First-principles data

| compound | space group | method | result |
|---|---|---|---|
| Ir4Ca3Ge13 | Pm-3n, cubic | r2SCAN | modulus of the iridium nuclear quadrupole coupling e²Qq/h 175 MHz; Ir NQR frequency ν_NQR (highest line) 87.4 MHz |
| PtIrTi2 | P4/mmm, tetragonal | r2SCAN | modulus of the iridium nuclear quadrupole coupling e²Qq/h 98.6 MHz; Ir NQR frequency ν_NQR (highest line) 49.3 MHz; Vzz at the Pt nucleus 0.14 ×10²¹ V/m²; η of the EFG at Pt 0.00 |
| La4Ir2F | Fd-3m | r2SCAN | modulus of the iridium nuclear quadrupole coupling e²Qq/h 18.3 MHz; Ir NQR frequency ν_NQR (highest line) 9.16 MHz |
| Sn8Au6Ba | R-3, rhombohedral | r2SCAN | modulus of the gold nuclear quadrupole coupling e²Qq/h 173 MHz; Au NQR frequency ν_NQR (highest line) 87.4 MHz |
| AuTiSi2 | Cmcm, orthorhombic | r2SCAN | modulus of the gold nuclear quadrupole coupling e²Qq/h 224 MHz; Au NQR frequency ν_NQR (highest line) 115 MHz |
| ZnIrTi | Cmcm, orthorhombic | r2SCAN | modulus of the iridium nuclear quadrupole coupling e²Qq/h 101 MHz; Ir NQR frequency ν_NQR (highest line) 51.1 MHz |
| AlAuBaGe2 | I4mm, tetragonal | r2SCAN | modulus of the gold nuclear quadrupole coupling e²Qq/h 95.9 MHz; Au NQR frequency ν_NQR (highest line) 47.9 MHz |
| PtIr2Nb | P4/mmm, tetragonal | r2SCAN | modulus of the iridium nuclear quadrupole coupling e²Qq/h 102 MHz; Ir NQR frequency ν_NQR (highest line) 54.5 MHz; Vzz at the Pt nucleus -0.39 ×10²¹ V/m²; η of the EFG at Pt 0.00 |
| HgBaF6 | R-3m, rhombohedral | r2SCAN | modulus of the mercury nuclear quadrupole coupling e²Qq/h 75.2 MHz; Hg NQR frequency ν_NQR (highest line) 37.6 MHz |
| CaLaPdAu | Amm2 | r2SCAN | modulus of the lanthanum nuclear quadrupole coupling e²Qq/h 5.60 MHz; La NQR frequency ν_NQR (highest line) 1.20 MHz |
| Ca3Ir2Zn | R-3c | r2SCAN | modulus of the iridium nuclear quadrupole coupling e²Qq/h 395 MHz; Ir NQR frequency ν_NQR (highest line) 197 MHz |
| AuPt2Mg3GdLa2 | Amm2, orthorhombic | r2SCAN | modulus of the gold nuclear quadrupole coupling e²Qq/h 93.0 MHz; Au NQR frequency ν_NQR (highest line) 46.8 MHz |
| HgCu2SiTe3S | Cm, monoclinic | r2SCAN+rVV10 | modulus of the mercury nuclear quadrupole coupling e²Qq/h 180 MHz; Hg NQR frequency ν_NQR (highest line) 94.4 MHz |
| Al3Ga4AuLa2 | P-4m2, tetragonal | r2SCAN | modulus of the gold nuclear quadrupole coupling e²Qq/h 164 MHz; Au NQR frequency ν_NQR (highest line) 82.0 MHz |
| ZnAuPdMn | I-4m2, tetragonal | r2SCAN | modulus of the gold nuclear quadrupole coupling e²Qq/h 30.5 MHz; Au NQR frequency ν_NQR (highest line) 15.3 MHz |
| Zn2AuBa8 | C2/m, monoclinic | r2SCAN | modulus of the zinc nuclear quadrupole coupling e²Qq/h 4.16 MHz; Zn NQR frequency ν_NQR (highest line) 1.21 MHz |
| Sn2BiNaS4 | Fmm2, orthorhombic | r2SCAN | modulus of the bismuth nuclear quadrupole coupling e²Qq/h 157 MHz; Bi NQR frequency ν_NQR (highest line) 24.8 MHz; Vzz at the Sn nucleus 2.96 ×10²¹ V/m²; η of the EFG at Sn 0.69 |
| BiIn2Ca8 | Immm, orthorhombic | r2SCAN | modulus of the bismuth nuclear quadrupole coupling e²Qq/h 278 MHz; Bi NQR frequency ν_NQR (highest line) 42.7 MHz |
| Ir2Rh5Ni2 | P-1, triclinic | r2SCAN | modulus of the iridium nuclear quadrupole coupling e²Qq/h 56.6 MHz; Ir NQR frequency ν_NQR (highest line) 31.4 MHz |
| AuPtLaSr | Amm2, orthorhombic | r2SCAN | modulus of the gold nuclear quadrupole coupling e²Qq/h 183 MHz; Au NQR frequency ν_NQR (highest line) 94.9 MHz |
| Sc2AuSi2 | P4/mbm | r2SCAN | modulus of the gold nuclear quadrupole coupling e²Qq/h 54.0 MHz; Au NQR frequency ν_NQR (highest line) 27.0 MHz; η of the EFG at Si 0.40 |
| GaAu2Mg | P6_3/mmc, hexagonal | r2SCAN | modulus of the gold nuclear quadrupole coupling e²Qq/h 137 MHz; Au NQR frequency ν_NQR (highest line) 68.7 MHz |
| AlSrBa | I4mm, tetragonal | r2SCAN | modulus of the strontium nuclear quadrupole coupling e²Qq/h 23.4 MHz; Sr NQR frequency ν_NQR (highest line) 3.89 MHz; Vzz at the Al nucleus -0.87 ×10²¹ V/m²; η of the EFG at Al 0.00; modulus of the aluminum nuclear quadrupole coupling e²Qq/h 3.07 MHz; Al NQR frequency ν_NQR (highest line) 0.920 MHz |
| BeIrKH6 | P312, trigonal | r2SCAN | modulus of the iridium nuclear quadrupole coupling e²Qq/h 290 MHz; Ir NQR frequency ν_NQR (highest line) 145 MHz |
| NbS4I | C2/c, monoclinic | r2SCAN+rVV10 | modulus of the iodine nuclear quadrupole coupling e²Qq/h 1480 MHz; I NQR frequency ν_NQR (highest line) 441 MHz |
| changchengite (IrBiS) | - | r2SCAN | modulus of the iridium nuclear quadrupole coupling e²Qq/h 38.6 MHz; Ir NQR frequency ν_NQR (highest line) 19.3 MHz |
| AlAuCu2Se4 | I-42m, tetragonal | r2SCAN | modulus of the gold nuclear quadrupole coupling e²Qq/h 48.4 MHz; Au NQR frequency ν_NQR (highest line) 24.2 MHz |
| AuHfSc | C2/m, monoclinic | r2SCAN | modulus of the hafnium nuclear quadrupole coupling e²Qq/h 1248 MHz; Hf NQR frequency ν_NQR (highest line) 240 MHz; Vzz at the Au nucleus 7.16 ×10²¹ V/m²; η of the EFG at Au 0.94; modulus of the gold nuclear quadrupole coupling e²Qq/h 94.7 MHz; Au NQR frequency ν_NQR (highest line) 53.9 MHz |
| C16H14AuI3N2S4 | P2_1/m, monoclinic | r2SCAN+rVV10 | modulus of the gold nuclear quadrupole coupling e²Qq/h 642 MHz; Au NQR frequency ν_NQR (highest line) 332 MHz |
| HgRb2Cl2F2 | I4/mmm, tetragonal | r2SCAN+rVV10 | modulus of the mercury nuclear quadrupole coupling e²Qq/h 152 MHz; Hg NQR frequency ν_NQR (highest line) 76.0 MHz |
| La2Ag3AuAl4 | P-4m2 | r2SCAN | modulus of the gold nuclear quadrupole coupling e²Qq/h 144 MHz; Au NQR frequency ν_NQR (highest line) 72.2 MHz |
| Ba3SrIr | Cc | r2SCAN+rVV10 | modulus of the iridium nuclear quadrupole coupling e²Qq/h 126 MHz; Ir NQR frequency ν_NQR (highest line) 68.0 MHz |